{"formula": "hydroxylated monoclinic ZrO2(-111), with 4.5 bridging OH per nm²", "case": "tricarbonyl(trimethylenemethane)ruthenium adsorbed on a full inhibitor layer of bis(dimethylamino)dimethylsilane (bound by SiMe2(NMe2)2 + H* → SiC4H12N* + C2H7N; 2.3 per nm²), less one molecule per cell,, 1.33 nm² cell", "xc": "r2SCAN+rVV10", "shortest distance from the molecule's O to the surface's Zr [Å]": 2.64, "height of the precursor's Ru above the undisturbed layer's top heavy atom [Å]": 0.1, "net Bader charge of the adsorbed molecule [e]": -0.01}